| crystal | system | functional | remark | result |
|---|---|---|---|---|
| a free-standing (100) film of 6 cation layers cut from polar orthorhombic (Pca21) ZrO2 | polar axis c, 1×2 cell, bare | PBEsol on r²SCAN+rVV10 geometries | not checked against measurements | specific surface energy (mean of both faces) 1.46 J m⁻²; E_rel (reference: bulk monoclinic P21/c) 442.3 meV per cation; energy of the uncleaved crystal above the bulk monoclinic phase (space group P21/c) 52.3 meV per cation; abs. face-to-face vacuum-level offset 0.00 eV |
| bare Cu(111) | reaction HfCp(NMe2)3 → C11H22HfN3* + H* (by C-H scission; HfCp(NMe2)3 = (cyclopentadienyl)tris(dimethylamido)hafnium) at a full inhibitor layer of CF3COOH (bound by CF3COOH → C2O2F3* + ½ H2; 6.1 per nm²), 1.48 nm² cell | rev-vdW-DF2//r²SCAN+rVV10 | not checked against measurements; a higher saddle may lie on the way; a surface atom is drawn up, over an unknown barrier; an unconfirmed saddle; the inhibitors move aside, over an unknown barrier | transition-state level, with the zero of energy at the separated reactants 1.73 eV; transition-state destabilization by the inhibitor (positive if raised), inhibited minus uninhibited surface at their respective best sites 2.07 eV |
| rutile stannic oxide | Si_Sn, charge +1, spin 1/2, about C2v symmetry, nucleus: O with 1 Si at 1.82 Å and 2 Sn at 2.12 to 2.14 Å, 2.64 Å from the atom with the most spin, mean of 4 alike | HSE06 | - | net p-electron spin within the atom's projector augmented-wave sphere 0.023 electrons |
| clean W(110) surface | reaction MoCl5 → MoCl4* + Cl* at a full inhibitor layer of tris(dimethylamino)(methyl)silane (bound by SiMe(NMe2)3 → SiC5H15N2* + C2H6N*; 1.3 per nm²), less one molecule per cell,, 1.48 nm² periodic slab, gas held at 10 Pa | transition-state theory on r²SCAN+rVV10 | not checked against measurements; other bonds change too; the product can fall back, so it assumes a further step that takes 1 s; with estimated vibrations | log10 of the net rate per site in s⁻¹ at 250 °C, ignoring competing reactions 3.2; log10 of the net rate per site in s⁻¹ at 400 °C, ignoring competing reactions 2.7; log10 of the net rate per site in s⁻¹ at 550 °C, ignoring competing reactions 2.4 |